Simulation summary

Q: What does DFT-r2SCAN give for Ca$_{3}$CuAl$_{3}$Si$_{2}$ (P$\bar{6}$2m, no. 189)?
A: The imaginary part of the interband dielectric function at 3 eV is 16 and the imaginary part of the interband dielectric function at 5 eV is 6.3.

Q: What does r²SCAN+rVV10 give for Sb-121 Moessbauer spectrometry of SbSe$_{6}$IF$_{6}$ (P2/c, no. 13)?
A: The Sb isomer shift relative to InSb is 9.87 mm/s, the Sb quadrupole interaction eQV_zz is -0.61 mm/s, the V$_{zz}$ at the Sb nucleus is 1.40 ×10²¹ V/m² and the asymmetry parameter η of the Sb EFG tensor is 0.93.

Q: What does DFT-r2SCAN give for MgRuGa$_{2}$ (P2$_{1}$/c, no. 14)?
A: The ΔE$_{f}$ is -0.37 eV per atom.

Task: estimate the DFT-r2SCAN result for BiCdNpO$_{6}$ (P$\bar{3}$1c, no. 163).
Answer: V$_{zz}$ at the O nucleus -4.47 ×10²¹ V/m², asymmetry parameter η of the O EFG tensor 0.90, abs(C$_{Q}$) for O 2.76 MHz and highest zero-field quadrupole resonance frequency of the O nuclei 0.743 MHz

Task: estimate the DFT-HSE06 result for Ra$_{2}$LaPaO$_{6}$ (C2/m, no. 12).
Answer: theoretical minimum vertical gap between the valence and conduction bands 5.20 eV, theoretical band gap with SOC 4.83 eV and theoretical minimum vertical band gap in the presence of SOC 4.83 eV

Task: estimate the DFT-r2SCAN result for Mo4Fe3 (P6/mmm).
Answer: ρλ figure of merit along the worst transport axis 13.9 ×10⁻¹⁶ Ω m²

Q: What does DFT-HSE06 give for Bi$_{25}$TiO$_{39}$ (P1, no. 1)?
A: The theoretical band gap is 0.00 eV.

Q: What does r²SCAN+rVV10 give for C10H16N4O9Pb (P-1)?
A: The Bader volume averaged over N sites is 13.0 Å³, the Bader volume averaged over H sites is 3.3 Å³, the Bader volume averaged over Pb sites is 21.0 Å³, the Bader volume averaged over C sites is 8.7 Å³ and the Bader volume averaged over O sites is 17.6 Å³.

Q: What does r²SCAN+rVV10 give for Sr$_{2}$CeNpP$_{4}$ (P2/m, no. 10)?
A: The Np–P nearest-neighbor distance is 2.82 Å, the Ce–P nearest-neighbor distance is 2.85 Å and the Sr–P nearest-neighbor distance is 3.09 Å.

Q: What does DFT-r2SCAN give for Au$_{3}$GeSb (C2/m, no. 12)?
A: The Au–Ge nearest-neighbor distance is 2.53 Å, the distance between nearest gold atoms is 2.78 Å and the Au–Sb nearest-neighbor distance is 2.79 Å.

Task: estimate the DFT-r2SCAN result for MnN (P$\bar{1}$, no. 2).
Answer: volume per atom 11.3 Å^3/atom

Task: estimate the r²SCAN+U shifted to the HSE06 gap result for In3CrO6 (P21/c).
Answer: theoretical absorption edge offset above E$_{g}$ 1.14 eV, threshold energy for direct absorption of 10 per micrometer 4.27 eV, direct optical absorption coefficient α at λ = 589 nm 0.00 per μm and theoretical maximum power conversion efficiency of a 0.5 μm thick solar cell from direct absorption 2.0 %